[r2SCAN+rVV10] AtBa2HO (C2/m): √⟨u²⟩ per Cartesian component for Ba at 0 K = 0.041 Å, √⟨u²⟩ per Cartesian component for O at 0 K = 0.066 Å, √⟨u²⟩ per Cartesian component for H at 0 K = 0.149 Å, √⟨u²⟩ per Cartesian component for At at 0 K = 0.043 Å